First-principles data

HfTiSe<sub>2</sub>Te<sub>2</sub> (space group P-3m1), neutral point defect Se<sub>Te</sub>, cell size N<sub>atoms</sub> = 54
functional: rVV10
near-Fermi-level density of states (DOS, window half-width ≈ 0.4 eV): 0.512 states/eV per atom

HfWSi (space group Pnma), point defect Ni<sub>Si</sub>, substituted fraction x = 1/8
functional: HSEsol
near-Fermi-level density of states (DOS, window half-width ≈ 0.4 eV): 0.255 states/eV per atom

Mo₃ReS₆Te₂ (space group P1), chlorine-on-sulfur substitution (site 6 of 6), 1 in 12
functional: rVV10
near-Fermi-level density of states (DOS, window half-width ≈ 0.4 eV): 0.249 states/eV per atom

Zr<sub>2</sub>V<sub>3</sub>Ir (space group P6<sub>3</sub>/mmc)
functional: HSE12s
near-Fermi-level density of states (DOS, window half-width ≈ 0.4 eV): 0.653 states/eV per atom

CrIr<sub>2</sub>Rh (space group I-4m2), neutral point defect V<sub>Rh</sub>, cell size N<sub>atoms</sub> = 32
functional: PBEsol
near-Fermi-level density of states (DOS, window half-width ≈ 0.4 eV): 1.043 states/eV per atom
spin polarization around the Fermi energy: 16.91 %
net spin magnetization integrated over the cell: 10.34 Bohr magnetons
largest on-site spin moment: 1.447 Bohr magnetons

Ti<sub>2</sub>IrRhCo<sub>2</sub>Al<sub>2</sub> (space group P-4m2)
functional: BEEF-vdW
near-Fermi-level density of states (DOS, window half-width ≈ 0.4 eV): 0.515 states/eV per atom
spin polarization around the Fermi energy: 44.82 %
largest on-site spin moment: 0.953 Bohr magnetons

SnGe4 (space group Cm), neutral Ge vacancy (site 8 of 8), 30-atom cell
functional: HSE06
near-Fermi-level density of states (DOS, window half-width ≈ 0.4 eV): 0.180 states/eV per atom

ScPt<sub>2</sub>Zn<sub>2</sub>Ga<sub>2</sub> (space group R-3m)
functional: HSE06
near-Fermi-level density of states (DOS, window half-width ≈ 0.4 eV): 0.347 states/eV per atom

La<sub>2</sub>IrRh<sub>3</sub>Ga<sub>4</sub> (space group P-4m2), neutral point defect N<sub>i</sub>, cell size N<sub>atoms</sub> = 30
functional: HSE06
near-Fermi-level density of states (DOS, window half-width ≈ 0.4 eV): 0.350 states/eV per atom

Al<sub>5</sub>BN<sub>3</sub>As<sub>3</sub> (space group P3m1), point defect Se<sub>As</sub> (site 3 of 3), substituted fraction x = 1/12
functional: optB88-vdW
near-Fermi-level density of states (DOS, window half-width ≈ 0.4 eV): 0.117 states/eV per atom

Ta₂WVS₈ (space group Pmm2), neutral fluorine interstitial, 24-atom cell
functional: rVV10
near-Fermi-level density of states (DOS, window half-width ≈ 0.4 eV): 0.489 states/eV per atom
net spin magnetization integrated over the cell: 0.000 Bohr magnetons
largest on-site spin moment: 0.000 Bohr magnetons

MoCr4 (space group I4/m), neutral Cr vacancy, 25-atom cell
functional: r2SCAN+SOC
remark: doubtful: the average over energy may be far from the value at the Fermi level itself, and can even change the other way
near-Fermi-level density of states (DOS, window half-width ≈ 0.4 eV): 0.732 states/eV per atom

RhCo<sub>3</sub>Ni<sub>2</sub>Al<sub>6</sub> (space group C2/m)
functional: r2SCAN
near-Fermi-level density of states (DOS, window half-width ≈ 0.4 eV): 0.320 states/eV per atom
spin polarization around the Fermi energy: 29.77 %
largest on-site spin moment: 0.925 Bohr magnetons

Sr2Ir4SnSb3 (space group C222)
functional: PBEsol
near-Fermi-level density of states (DOS, window half-width ≈ 0.4 eV): 0.545 states/eV per atom

Ru<sub>2</sub>B<sub>3</sub> (space group P6<sub>3</sub>/mmc)
functional: vdW-DF2
near-Fermi-level density of states (DOS, window half-width ≈ 0.4 eV): 0.248 states/eV per atom

V<sub>6</sub>Mo<sub>5</sub>Ir (space group Immm), neutral point defect Ir<sub>Mo</sub> (site 2 of 3), cell size N<sub>atoms</sub> = 24
functional: HSE06
near-Fermi-level density of states (DOS, window half-width ≈ 0.4 eV): 0.382 states/eV per atom